{"compound": "AgBrCl", "space_group": "#11", "system": "ε_[010] = -1%, uniaxial", "method": "vdW-DF-C09", "density of states within about 0.2 eV of the Fermi energy [states/eV per atom]": 0.783, "strain energy per atom [meV atom⁻¹]": 0.124, "axial stress under uniaxial loading (tensile positive) [GPa]": -0.374}
{"compound": "ZrNbSiC", "space_group": "#187", "system": "keeping the ZrNbAlC lattice", "method": "PBEsol", "density of states within about 0.2 eV of the Fermi energy [states/eV per atom]": 0.500}
{"compound": "Hf4LiCu", "space_group": "#65", "method": "SCAN+rVV10", "density of states within about 0.2 eV of the Fermi energy [states/eV per atom]": 0.555}
{"compound": "MgTiPdIn", "space_group": "#99", "method": "PBEsol", "density of states within about 0.2 eV of the Fermi energy [states/eV per atom]": 0.854, "isotropic shear modulus μ (Hill approximation) [GPa]": 35.64, "E_VRH [GPa]": 93.43, "single-crystal elastic constant C11 [GPa]": 113.4, "single-crystal elastic constant C12 [GPa]": 65.65, "single-crystal elastic constant C13 [GPa]": 70.75}
{"compound": "LaPdP", "space_group": "#109", "method": "BEEF-vdW", "density of states within about 0.2 eV of the Fermi energy [states/eV per atom]": 0.416, "isotropic shear modulus μ (Hill approximation) [GPa]": 37.46, "E_VRH [GPa]": 99.82, "single-crystal elastic constant C11 [GPa]": 155.7, "single-crystal elastic constant C12 [GPa]": 67.54, "single-crystal elastic constant C13 [GPa]": 68.94}
{"compound": "In7Sn3", "space_group": "#12", "method": "HSE06", "density of states within about 0.2 eV of the Fermi energy [states/eV per atom]": 0.437}
{"compound": "Ba2TiMnSe6", "space_group": "#164", "method": "PBEsol", "remark": "not the ground state", "density of states within about 0.2 eV of the Fermi energy [states/eV per atom]": 0.333, "spin polarisation near the Fermi level [%]": -7.36, "largest local spin magnetic moment μ_spin [μ_B]": 2.687}
{"compound": "Ni3Sn", "space_group": "#139", "system": "-3% equibiaxial strain in (110), other strain components zero", "method": "WC", "density of states within about 0.2 eV of the Fermi energy [states/eV per atom]": 0.580, "average Fermi velocity [10⁵ m/s]": 4.362}